Computed values

PbTi2O6 (No. 12)
functional: r²SCAN
computed SOC-corrected minimum direct gap: 1.60 eV

Ag2SiTe2Se (Cmc21)
functional: r2SCAN+rVV10
computed SOC-corrected minimum direct gap: 0.87 eV